Relaxed structures from a DFT study of the aqueous equilibrium [Cu(H2O)6]³⁺ ⇌ [Cu(OH)(H2O)5]²⁺ + H⁺

They can include metastable forms and fragments. Learned potentials proposed many of the starting structures.

A dissolved species (1 Cu, 12 H and 6 O atoms, charge +3, singlet), relaxed in B3LYP-D4 in a continuum of water:
19
pbc="F F F"
Cu -0.091 -0.018 0.049
O 0.95 1.505 -0.305
O -1.804 1.028 -0.994
O 0.435 -0.89 -1.543
O -0.687 0.729 1.691
O -1.203 -1.495 0.42
O 1.751 -0.825 1.097
H 1.888 1.29 -0.1
H 0.918 1.758 -1.253
H -1.612 1.714 -1.653
H -2.497 0.477 -1.39
H 1.407 -0.851 -1.674
H 0.031 -0.441 -2.318
H -1.258 1.504 1.498
H 0.069 1.071 2.215
H -1.267 -1.644 1.388
H -0.821 -2.315 0.038
H 1.694 -0.926 2.061
H 2.099 -1.671 0.772

A dissolved species (1 Cu, 10 H and 5 O atoms, charge +3, singlet), relaxed in B3LYP-D4 in a continuum of water:
16
pbc="F F F"
Cu 0.29 0.311 -0.177
O -1.253 -1.005 0.645
O 1.573 -1.061 -0.333
O -0.13 0.036 -1.978
O -0.86 1.798 -0.102
O 1.023 0.869 1.45
H -1.09 0.134 -2.169
H -0.748 2.398 -0.873
H 2.483 -0.752 -0.122
H -1.455 -1.821 0.159
H 1.277 0.121 2.036
H 1.371 -1.79 0.295
H -1.798 1.502 -0.109
H 0.371 1.408 1.951
H 0.113 -0.878 -2.248
H -1.167 -1.269 1.576

A dissolved species (1 Cu, 12 H and 6 O atoms, charge +3, singlet), relaxed in B3LYP-D4 in a continuum of water:
19
pbc="F F F"
Cu -0.101 -0.033 0.063
O -1.336 1.324 -1.286
O -1.562 -1.225 -0.065
O 1.272 1.228 0.29
O 0.983 -1.501 1.395
O 0.705 -0.821 -1.448
O -1.001 0.73 1.551
H -1.051 1.524 -2.192
H -1.618 2.173 -0.909
H -2.204 -0.821 -0.691
H -1.285 -2.078 -0.465
H 1.412 1.743 -0.535
H 2.123 0.78 0.491
H 1.435 -1.149 2.179
H 1.622 -2.104 0.983
H 0.572 -0.273 -2.252
H 1.677 -0.902 -1.33
H -1.226 0.037 2.209
H -0.417 1.369 2.014

A dissolved species (1 Cu, 12 H and 6 O atoms, charge +3, singlet), relaxed in B3LYP-D4 in a continuum of water:
19
pbc="F F F"
Cu 0.042 0.062 0.106
O 0.679 -1.613 -0.48
O -1.773 -0.365 -0.186
O 1.836 0.495 0.547
O 0.218 0.938 -1.97
O -0.438 1.78 0.719
O -0.207 -0.762 2.215
H 0.324 -2.335 0.085
H 0.395 -1.805 -1.4
H -2.175 0.247 -0.841
H -1.889 -1.268 -0.553
H 1.987 1.463 0.49
H 2.459 0.079 -0.087
H -0.292 0.529 -2.688
H 1.112 1.058 -2.327
H -0.785 2.325 -0.022
H -1.155 1.72 1.387
H -0.92 -1.399 2.379
H 0.582 -1.148 2.627

A dissolved species (1 Cu, 12 H and 6 O atoms, charge +3, triplet), relaxed in B3LYP-D4 in a continuum of water:
19
pbc="F F F"
Cu -0.052 0 -0.05
O -1.361 1.092 0.992
O -1.315 -0.115 -1.598
O 1.21 0.108 1.489
O 0.65 1.692 -0.843
O 1.246 -1.098 -1.096
O -0.849 -1.685 0.662
H -1.245 0.964 1.954
H -2.285 0.842 0.797
H -2.114 -0.631 -1.378
H -1.63 0.768 -1.874
H 1.552 -0.773 1.741
H 1.998 0.648 1.278
H 1.593 1.626 -1.093
H 0.592 2.432 -0.207
H 1.122 -0.965 -2.056
H 2.175 -0.861 -0.909
H -1.068 -1.617 1.611
H -0.22 -2.429 0.583

A dissolved species (1 Cu, 12 H and 6 O atoms, charge +3, triplet), relaxed in B3LYP-D4 in a continuum of water:
19
pbc="F F F"
Cu 0.101 -0.03 0.01
O -1.157 1.103 1.066
O -1.193 -0.176 -1.499
O 1.492 0.075 1.442
O 0.889 1.628 -0.771
O 1.364 -1.17 -1.042
O -0.598 -1.687 0.879
H -1.049 0.969 2.028
H -2.091 0.89 0.869
H -1.965 -0.729 -1.265
H -1.558 0.695 -1.75
H 1.677 1 1.699
H 1.209 -0.381 2.258
H 0.245 2.363 -0.765
H 1.147 1.505 -1.705
H 1.257 -1.033 -2.003
H 2.293 -0.945 -0.839
H -0.519 -2.457 0.281
H -1.546 -1.62 1.107

A dissolved species (1 Cu, 12 H and 6 O atoms, charge +3, triplet), relaxed in B3LYP-D4 in a continuum of water:
19
pbc="F F F"
Cu 0.001 -0.001 0
O 1.191 0.97 1.283
O 0.576 1.256 -1.445
O 1.439 -1.25 -0.607
O -0.439 -1.271 1.479
O -1.296 -0.976 -1.17
O -1.472 1.268 0.467
H 1.815 1.549 0.802
H 1.746 0.357 1.803
H 0.746 0.797 -2.291
H -0.127 1.908 -1.636
H 1.64 -1.909 0.086
H 2.281 -0.787 -0.784
H -1.259 -1.763 1.276
H -0.607 -0.812 2.325
H -1.837 -0.364 -1.706
H -0.821 -1.541 -1.81
H -2.317 0.811 0.643
H -1.259 1.758 1.285

A dissolved species (1 Cu, 12 H and 6 O atoms, charge +3, triplet), relaxed in B3LYP-D4 in a continuum of water:
19
pbc="F F F"
Cu 0.013 -0.126 0.029
O 1.712 -0.893 0.755
O -0.087 -1.699 -1.209
O 0.218 1.382 1.317
O -1.735 0.569 -0.624
O -0.988 -1.208 1.383
O 1.009 0.848 -1.4
H 2.243 -1.316 0.053
H 2.28 -0.197 1.139
H -0.885 -2.235 -1.034
H -0.15 -1.421 -2.143
H 0.347 2.237 0.86
H -0.577 1.494 1.875
H -1.787 1.542 -0.549
H -1.869 0.367 -1.571
H -1.785 -0.743 1.701
H -0.44 -1.381 2.173
H 1.908 1.094 -1.106
H 0.571 1.686 -1.649

A dissolved species (1 Cu, 12 H and 6 O atoms, charge +3, triplet), relaxed in B3LYP-D4 in a continuum of water:
19
pbc="F F F"
Cu -0.012 0.099 -0.044
O 0.686 -0.638 -1.764
O 1.139 1.713 -0.319
O 1.472 -0.72 1.002
O -1.443 1.042 -1.083
O -0.792 0.895 1.614
O -1.19 -1.49 0.208
H 0.723 -1.614 -1.76
H 1.6 -0.334 -1.93
H 1.799 1.815 0.393
H 0.605 2.531 -0.313
H 1.166 -1.05 1.87
H 1.861 -1.49 0.544
H -1.625 0.598 -1.934
H -2.292 1.055 -0.6
H -1.163 0.199 2.191
H -0.119 1.357 2.152
H -1.736 -1.659 -0.585
H -0.677 -2.309 0.357

A dissolved species (1 Cu, 12 H and 6 O atoms, charge +3, triplet), relaxed in B3LYP-D4 in a continuum of water:
19
pbc="F F F"
Cu -0.001 0.001 0.002
O -0.941 0.528 1.685
O -1.792 -0.327 -0.824
O 0.843 -0.648 -1.689
O 0.169 -1.861 0.713
O -0.026 1.856 -0.744
O 1.751 0.442 0.858
H -1.679 1.144 1.507
H -0.336 1.007 2.285
H -1.709 -0.927 -1.591
H -2.409 -0.769 -0.208
H 1.65 -1.171 -1.513
H 1.13 0.102 -2.246
H -0.081 -2.533 0.049
H -0.436 -1.997 1.468
H 0.221 2.525 -0.075
H -0.927 2.097 -1.037
H 2.217 -0.377 1.117
H 2.354 0.905 0.244

A dissolved species with 12 outer waters (1 Cu, 36 H and 18 O atoms, charge +3, triplet), relaxed in B3LYP-D4 in a continuum of water:
55
pbc="F F F"
Cu 0.045 0.018 0.026
O 1.322 1.09 1.124
O 0.487 1.204 -1.526
O 1.466 -1.285 -0.517
O -0.4 -1.157 1.587
O -1.243 -1.056 -1.052
O -1.378 1.33 0.519
H 2.086 1.428 0.559
H 1.75 0.579 1.869
H 0.785 0.708 -2.342
H -0.315 1.728 -1.802
H 1.796 -1.779 0.281
H 2.262 -0.875 -0.963
H -1.313 -1.542 1.494
H -0.387 -0.654 2.471
H -1.982 -0.499 -1.464
H -0.786 -1.515 -1.806
H -2.284 0.919 0.639
H -1.162 1.785 1.378
O -0.223 0.084 3.869
H -0.444 1.014 3.638
H 0.756 0.055 3.892
O -0.128 -2.334 -3.173
H -0.797 -2.623 -3.815
H 0.373 -3.134 -2.947
O -1.645 2.637 -2.353
H -1.849 3.382 -1.765
H -1.562 3.026 -3.238
O 3.408 1.939 -0.234
H 3.521 1.249 -0.929
H 3.231 2.762 -0.716
O -3.796 0.26 0.717
H -3.627 -0.657 1.037
H -4.434 0.655 1.331
O 2.456 -0.244 3.151
H 3.35 0.017 3.421
H 2.525 -1.154 2.784
O -3.219 0.357 -2.011
H -3.664 0.441 -1.142
H -2.789 1.227 -2.166
O 3.451 -0.208 -1.931
H 2.895 -0.166 -2.745
H 4.229 -0.743 -2.149
O 1.373 -0.108 -3.667
H 1.245 0.282 -4.545
H 0.859 -0.951 -3.651
O 2.03 -2.573 1.771
H 2.327 -3.494 1.837
H 1.074 -2.573 1.964
O -2.882 -2.221 1.443
H -3.177 -2.656 2.26
H -2.986 -2.888 0.745
O -0.878 2.592 2.847
H -0.133 3.212 2.793
H -1.617 3.109 3.206

A dissolved species with 12 outer waters (1 Cu, 36 H and 18 O atoms, charge +3, triplet), relaxed in B3LYP-D4 in a continuum of water:
55
pbc="F F F"
Cu -0.374 0.745 0.389
O 0.255 2.339 1.419
O -0.052 1.815 -1.288
O 1.746 -0.402 -0.051
O -0.583 -0.246 2.143
O -1.181 -0.816 -0.567
O -2.675 1.625 0.567
H 1.016 2.828 1.028
H 0.378 2.231 2.389
H 0.468 1.369 -2.005
H -0.913 2.132 -1.683
H 1.972 -0.805 0.815
H 2.455 0.247 -0.279
H -1.331 -0.894 2.228
H -0.575 0.338 2.939
H -2.168 -0.86 -0.487
H -0.923 -0.925 -1.52
H -3.247 0.825 0.568
H -2.905 2.126 1.363
O 3.469 1.369 -1.157
H 4.436 1.384 -1.105
H 3.15 2.254 -0.859
O 1.635 0.705 -3.102
H 2.428 0.878 -2.54
H 1.761 1.219 -3.914
O -2.426 -2.227 2.234
H -2.757 -2.559 3.084
H -1.878 -2.942 1.863
O 0.842 -3.512 -1.94
H 0.445 -2.714 -2.421
H 0.502 -3.433 -0.97
O 1.974 3.495 -0.334
H 2.074 4.449 -0.478
H 1.23 3.205 -0.902
O -0.041 1.619 4.037
H -0.691 2.137 4.539
H 0.653 1.386 4.674
O -0.169 -1.325 -2.997
H -0.694 -1.363 -3.811
H 0.529 -0.638 -3.138
O -2.472 2.696 -1.938
H -2.749 2.373 -1.048
H -2.982 2.17 -2.573
O 2.557 -2.314 -1.622
H 2.158 -1.601 -1.006
H 2.963 -2.977 -1.034
O -3.734 -0.876 0.255
H -4.534 -1.242 -0.15
H -3.489 -1.469 1.003
O -0.148 -3.182 0.424
H 0.543 -2.942 1.078
H -0.554 -2.318 0.177
O 1.621 -1.921 2.212
H 0.875 -1.336 2.467
H 2.109 -2.12 3.025
